First-principles data

compound	space group	theory	atomic volume [Å3/atom]
Hg7Se6Te	R3m	r2SCAN meta-GGA	30.5